DFT results

According to DFT (PBE), Nb₆SiAs [#200] (using the V₆SiAs cell parameters) has a near-Fermi-level density of states (DOS, window half-width ≈ 0.2 eV) of 0.803 states/eV per atom.

According to GLLB-SC, ordered Ba₀.₅Sr₀.₅TiO₃ [#123] (biaxial ε∥ = -1.2%, (100) plane) has a theoretical electronic band gap of 3.88 eV. As measured, Ba0.5Sr0.5TiO3 (alloy, Pm-3m) has an optical gap of 3.05 eV (film, spin-coated at 5500 rpm on Si(100), annealed 850 C, reflectance Tauc plot).

According to r2SCAN meta-GGA, ordered Cd₀.₅Zn₀.₅Se₀.₅Te₀.₅ [#156] has an average volume per atom of 28.7 Å^3/atom.

According to DFT (PBE), SiGeN₂O [#9] has a shortest bond length from Ge to its first coordination sphere of 1.780 angstrom and a longest center-to-vertex distance in the Ge coordination polyhedron of 1.847 angstrom.

According to DFT (PBEsol), Ir₃Nb [#221] (using the ZrIr₃ cell parameters) has a theoretical electronic band gap of 0.00 eV.

At the r2SCAN meta-GGA level, ordered GeZr₀.₅Ti₀.₅O₄ [#3] (+1.5% (001) biaxial strain, out-of-plane dimension fixed) shows a strain energy per atom of 6.736 meV/atom and a mean biaxial stress (tension positive) of 6.333 GPa.

According to r2SCAN meta-GGA, Bi₂Cs₃ [#15] (+1% [100] uniaxial strain) has a near-Fermi-level density of states (DOS, window half-width ≈ 0.2 eV) of 1.178 states/eV per atom.

According to DFT (PBEsol), Ge5SiN8 [I-4] has a ⟨ε∞⟩ of 5.651, a static refractive index n(0) averaged over directions of 2.377 and a signed birefringence (nε − nω) of -0.004.